DFT results

clean (110) facet of W, tetrakis(dimethylamido)hafnium adsorbed on a full inhibitor layer of benzenethiol (bound by PhSH → C6H5* + S* + ½ H2; 2.0 per nm²), 1.48 nm² surface unit cell by r2SCAN+rVV10 => shortest distance from the molecule's H to the surface's W 3.08 Å, height of the precursor's Hf above the undisturbed layer's top heavy atom 3.6 Å, net Bader charge of the adsorbed molecule 0.01 e